With DFT (r2SCAN), we obtain for Cr₂Mn₃Ga [P3̄m1] a shear modulus of 67 GPa and a Young modulus of 159 GPa.